PET-MAD-S 1.6 (machine-learned potential) predicts that MgSrNF (space group R3m) has a volume of 18.5 Å³ per atom.
r2SCAN meta-GGA gives KBaSeI (space group P4/mmm) a lowest optical phonon at the zone centre (negative if imaginary) of 36.75 cm⁻¹, a mean lattice thermal conductivity at 300 K of 2.679 W/(m K), a lattice thermal conductivity across the c axis at 300 K of 2.995 W/(m K), a lattice thermal conductivity along the c axis at 300 K of 2.046 W/(m K) and a mean lattice thermal conductivity at 300 K with a single isotope of each element of 2.687 W/(m K).
DFT-LDA predicts that TaS2 (space group R-3m) (+6.75% shear strain between [11-20] and [1-100]) has a computed band gap of 0.00 eV.
r2SCAN meta-GGA gives Ag$_2$HgSnS$_2$TeSe (space group Cm) a volume of 27.7 Å³ per atom.